Computed values

crystal  symmetry  functional  ΔE(VB1–VB2) [eV]
KNdS2  R-3m  r2SCAN+rVV10  0.00
Ag2CdS4Si  I-42m  r2SCAN meta-GGA  0.47
K2SrCeSe4  P2/m  r2SCAN+rVV10  0.06
Ag2CdSe4Si  I-42m  r2SCAN+rVV10  0.00
CuAuSeS3  P21/m  r2SCAN meta-GGA  0.07
Cl5PbTl3  P4_1  r2SCAN+rVV10  0.00
hexagonal lanthanum hydroxide  -  r2SCAN meta-GGA  0.56
AuCl4P  P2_1/c  r2SCAN+rVV10  0.00